{"formula": "Y2VO5", "sg": "C2/c, No. 15", "xc": "r2SCAN+U", "single-crystal elastic constant C44 [GPa]": 44.6, "single-crystal elastic constant C55 [GPa]": 62.9, "single-crystal elastic constant C66 [GPa]": 37.3, "single-crystal elastic constant C15 [GPa]": -0.3, "single-crystal elastic constant C25 [GPa]": -0.6, "single-crystal elastic constant C35 [GPa]": 19.6}
{"formula": "C4H13Na5O16P2", "sg": "C2/c", "xc": "r2SCAN+rVV10", "single-crystal elastic constant C11 [GPa]": 67.7, "single-crystal elastic constant C12 [GPa]": 17.7, "single-crystal elastic constant C13 [GPa]": 23.6, "single-crystal elastic constant C22 [GPa]": 86.7, "single-crystal elastic constant C23 [GPa]": 25.6, "single-crystal elastic constant C33 [GPa]": 65.9}
{"formula": "AgCr(PO4)2", "sg": "P-1, No. 2", "xc": "r2SCAN+U", "single-crystal elastic constant C11 [GPa]": 105, "single-crystal elastic constant C12 [GPa]": 45.2, "single-crystal elastic constant C13 [GPa]": 31.5, "single-crystal elastic constant C22 [GPa]": 183, "single-crystal elastic constant C23 [GPa]": 45.3, "single-crystal elastic constant C33 [GPa]": 119}
{"formula": "RuAsP", "sg": "Pmn21", "xc": "DFT (r2SCAN)", "single-crystal elastic constant C11 [GPa]": 296, "single-crystal elastic constant C12 [GPa]": 44.9, "single-crystal elastic constant C13 [GPa]": 118, "single-crystal elastic constant C22 [GPa]": 433, "single-crystal elastic constant C23 [GPa]": 110, "single-crystal elastic constant C33 [GPa]": 367}
{"formula": "ScMgMo", "sg": "P4/nmm, No. 129", "xc": "DFT (r2SCAN)", "single-crystal elastic constant C11 [GPa]": 189, "single-crystal elastic constant C12 [GPa]": 30.6, "single-crystal elastic constant C13 [GPa]": 48.4, "single-crystal elastic constant C33 [GPa]": 78.8, "single-crystal elastic constant C44 [GPa]": 60.6, "single-crystal elastic constant C66 [GPa]": 28.7}
{"formula": "Y3FeNi8", "sg": "R-3m", "xc": "DFT (r2SCAN)", "single-crystal elastic constant C11 [GPa]": 218, "single-crystal elastic constant C12 [GPa]": 95.5, "single-crystal elastic constant C13 [GPa]": 94.6, "single-crystal elastic constant C33 [GPa]": 247, "single-crystal elastic constant C44 [GPa]": 48.4, "single-crystal elastic constant C14 [GPa]": 3.8}
{"formula": "hexagonal HoH3", "xc": "DFT (r2SCAN)", "single-crystal elastic constant C11 [GPa]": 202, "single-crystal elastic constant C12 [GPa]": 57.2, "single-crystal elastic constant C13 [GPa]": 20.7, "single-crystal elastic constant C33 [GPa]": 185, "single-crystal elastic constant C44 [GPa]": 42.5, "single-crystal elastic constant C14 [GPa]": -1.6}
{"formula": "Au4Sn3Bi", "sg": "Cmmm, No. 65", "xc": "DFT (r2SCAN)", "single-crystal elastic constant C11 [GPa]": 99.3, "single-crystal elastic constant C12 [GPa]": 44.1, "single-crystal elastic constant C13 [GPa]": 98.5, "single-crystal elastic constant C22 [GPa]": 158, "single-crystal elastic constant C23 [GPa]": 41.3, "single-crystal elastic constant C33 [GPa]": 105}
{"formula": "Sc4AlN3", "sg": "P63/mmc", "xc": "DFT (r2SCAN)", "single-crystal elastic constant C11 [GPa]": 311, "single-crystal elastic constant C12 [GPa]": 80.2, "single-crystal elastic constant C13 [GPa]": 60.2, "single-crystal elastic constant C33 [GPa]": 300, "single-crystal elastic constant C44 [GPa]": 102}
{"formula": "Au6Sn2Sb", "sg": "C2/m, No. 12", "xc": "DFT (r2SCAN)", "single-crystal elastic constant C11 [GPa]": 160, "single-crystal elastic constant C12 [GPa]": 109, "single-crystal elastic constant C13 [GPa]": 81.2, "single-crystal elastic constant C22 [GPa]": 119, "single-crystal elastic constant C23 [GPa]": 64.0, "single-crystal elastic constant C33 [GPa]": 99.8}
{"formula": "C10H12Nd2O14", "sg": "P-1, No. 2", "xc": "r2SCAN+rVV10", "single-crystal elastic constant C11 [GPa]": 62.6, "single-crystal elastic constant C12 [GPa]": 28.6, "single-crystal elastic constant C13 [GPa]": 27.3, "single-crystal elastic constant C22 [GPa]": 43.9, "single-crystal elastic constant C23 [GPa]": 18.7, "single-crystal elastic constant C33 [GPa]": 72.9}
{"formula": "TaWCo6", "sg": "P-6m2, No. 187", "xc": "DFT (r2SCAN)", "single-crystal elastic constant C11 [GPa]": 405, "single-crystal elastic constant C12 [GPa]": 184, "single-crystal elastic constant C13 [GPa]": 112, "single-crystal elastic constant C33 [GPa]": 443, "single-crystal elastic constant C44 [GPa]": 102}
{"formula": "CrAgAl2", "sg": "P4/mmm, No. 123", "xc": "DFT (r2SCAN)", "single-crystal elastic constant C11 [GPa]": 214, "single-crystal elastic constant C12 [GPa]": 66.9, "single-crystal elastic constant C13 [GPa]": 89.3, "single-crystal elastic constant C33 [GPa]": 130, "single-crystal elastic constant C44 [GPa]": 77.0, "single-crystal elastic constant C66 [GPa]": 95.1}
{"formula": "NaAl(SO4)2", "sg": "C2/m, No. 12", "xc": "DFT (r2SCAN)", "single-crystal elastic constant C46 [GPa]": -16.3}
{"formula": "ZrPd9Al2", "sg": "P4/mmm, No. 123", "xc": "DFT (r2SCAN)", "single-crystal elastic constant C11 [GPa]": 232, "single-crystal elastic constant C12 [GPa]": 154, "single-crystal elastic constant C13 [GPa]": 160, "single-crystal elastic constant C33 [GPa]": 225, "single-crystal elastic constant C44 [GPa]": 99.4, "single-crystal elastic constant C66 [GPa]": 89.0}
{"formula": "Y2Au2Al3", "sg": "C2/m, No. 12", "xc": "DFT (r2SCAN)", "single-crystal elastic constant C11 [GPa]": 177, "single-crystal elastic constant C12 [GPa]": 73.0, "single-crystal elastic constant C13 [GPa]": 52.1, "single-crystal elastic constant C22 [GPa]": 176, "single-crystal elastic constant C23 [GPa]": 76.5, "single-crystal elastic constant C33 [GPa]": 165}
{"formula": "C14H16N2S", "sg": "P-1, No. 2", "xc": "r2SCAN+rVV10", "single-crystal elastic constant C24 [GPa]": 3.9, "single-crystal elastic constant C25 [GPa]": 1.3, "single-crystal elastic constant C26 [GPa]": -0.7, "single-crystal elastic constant C34 [GPa]": 0.0, "single-crystal elastic constant C35 [GPa]": 3.1, "single-crystal elastic constant C36 [GPa]": -1.4}
{"formula": "La6Sb5P", "sg": "C2/m, No. 12", "xc": "r2SCAN+rVV10", "single-crystal elastic constant C11 [GPa]": 104, "single-crystal elastic constant C12 [GPa]": 31.1, "single-crystal elastic constant C13 [GPa]": 44.0, "single-crystal elastic constant C22 [GPa]": 104, "single-crystal elastic constant C23 [GPa]": 44.0, "single-crystal elastic constant C33 [GPa]": 90.7}
{"formula": "Ba2Au6GeSi", "sg": "C2/m, No. 12", "xc": "DFT (r2SCAN)", "single-crystal elastic constant C44 [GPa]": 16.9, "single-crystal elastic constant C55 [GPa]": 18.7, "single-crystal elastic constant C66 [GPa]": 23.5, "single-crystal elastic constant C15 [GPa]": 10.7, "single-crystal elastic constant C25 [GPa]": -12.1, "single-crystal elastic constant C35 [GPa]": -1.0}
{"formula": "Ti7WN8", "sg": "Fm-3m", "xc": "DFT (r2SCAN)", "single-crystal elastic constant C11 [GPa]": 642, "single-crystal elastic constant C12 [GPa]": 143, "single-crystal elastic constant C44 [GPa]": 158}
{"formula": "CaPd9Bi2", "sg": "P4/mmm, No. 123", "xc": "DFT (r2SCAN)", "single-crystal elastic constant C11 [GPa]": 180, "single-crystal elastic constant C12 [GPa]": 106, "single-crystal elastic constant C13 [GPa]": 108, "single-crystal elastic constant C33 [GPa]": 172, "single-crystal elastic constant C44 [GPa]": 56.9, "single-crystal elastic constant C66 [GPa]": 51.1}
{"formula": "NaCuTiS3", "sg": "Pnma, No. 62", "xc": "DFT (r2SCAN)", "single-crystal elastic constant C11 [GPa]": 55.5, "single-crystal elastic constant C12 [GPa]": 19.1, "single-crystal elastic constant C13 [GPa]": 18.4, "single-crystal elastic constant C22 [GPa]": 135, "single-crystal elastic constant C23 [GPa]": 35.2, "single-crystal elastic constant C33 [GPa]": 126}
{"formula": "Co4ZnGe6", "sg": "I-42m, No. 121", "xc": "DFT (r2SCAN)", "single-crystal elastic constant C11 [GPa]": 259, "single-crystal elastic constant C12 [GPa]": 87.1, "single-crystal elastic constant C13 [GPa]": 85.0, "single-crystal elastic constant C33 [GPa]": 272, "single-crystal elastic constant C44 [GPa]": 82.6, "single-crystal elastic constant C66 [GPa]": 45.0}
{"formula": "Ca(NH3)(H5BN)2", "sg": "P21/c, No. 14", "xc": "r2SCAN+rVV10", "single-crystal elastic constant C46 [GPa]": 0.2}
{"formula": "KLiBeF4", "sg": "P63", "xc": "DFT (r2SCAN)", "single-crystal elastic constant C11 [GPa]": 56.8, "single-crystal elastic constant C12 [GPa]": 28.6, "single-crystal elastic constant C13 [GPa]": 23.1, "single-crystal elastic constant C33 [GPa]": 82.2, "single-crystal elastic constant C44 [GPa]": 20.2}
{"formula": "Pd8Ge2Se", "sg": "C2/m, No. 12", "xc": "DFT (r2SCAN)", "single-crystal elastic constant C44 [GPa]": 56.5, "single-crystal elastic constant C55 [GPa]": 25.0, "single-crystal elastic constant C66 [GPa]": 47.0, "single-crystal elastic constant C15 [GPa]": -11.0, "single-crystal elastic constant C25 [GPa]": 7.9, "single-crystal elastic constant C35 [GPa]": 0.4}
{"formula": "Ti6Ni16Ge7", "sg": "Fm-3m, No. 225", "xc": "DFT (r2SCAN)", "single-crystal elastic constant C11 [GPa]": 317, "single-crystal elastic constant C12 [GPa]": 138, "single-crystal elastic constant C44 [GPa]": 92.9}
{"formula": "CrTi5(PO4)6", "sg": "P1, No. 1", "xc": "r2SCAN+U", "single-crystal elastic constant C44 [GPa]": 59.8, "single-crystal elastic constant C55 [GPa]": 51.3, "single-crystal elastic constant C66 [GPa]": 55.4, "single-crystal elastic constant C14 [GPa]": 2.6, "single-crystal elastic constant C15 [GPa]": -3.6, "single-crystal elastic constant C16 [GPa]": -5.7}
{"formula": "Cr3Nb5Se20", "sg": "Pm", "xc": "r2SCAN+rVV10", "single-crystal elastic constant C46 [GPa]": 9.0}
{"formula": "Sr2SiSe4", "sg": "P21/m", "xc": "r2SCAN+rVV10", "single-crystal elastic constant C11 [GPa]": 66.2, "single-crystal elastic constant C12 [GPa]": 20.1, "single-crystal elastic constant C13 [GPa]": 27.3, "single-crystal elastic constant C22 [GPa]": 60.7, "single-crystal elastic constant C23 [GPa]": 18.0, "single-crystal elastic constant C33 [GPa]": 68.7}
{"formula": "C16H10Cu3N7S3", "sg": "P1", "xc": "r2SCAN+rVV10", "single-crystal elastic constant C45 [GPa]": 0.5, "single-crystal elastic constant C46 [GPa]": -1.6, "single-crystal elastic constant C56 [GPa]": 1.5}
{"formula": "Zr4AlC3", "sg": "P63/mmc, No. 194", "xc": "DFT (r2SCAN)", "single-crystal elastic constant C11 [GPa]": 354, "single-crystal elastic constant C12 [GPa]": 81.7, "single-crystal elastic constant C13 [GPa]": 78.5, "single-crystal elastic constant C33 [GPa]": 291, "single-crystal elastic constant C44 [GPa]": 117}